Computed values

Compound & Symmetry & Functional & Energy of mixing from VIr3 and MoIr3 in the Pm-3m structure [meV/atom] \\
\hline
VMoIr6 & Fm-3m & RPA@r²SCAN & -16.05 \\